First-principles data

PBEsol at r²SCAN's lattice run on 4H-carborundum, Si-site S, 4H host, defect with charge -1 and Cs point-group symmetry finished: ⟨d(S–C)⟩ (defect S, 3 neighbors, 96-site cell, 1 k-point) = 1.885 Å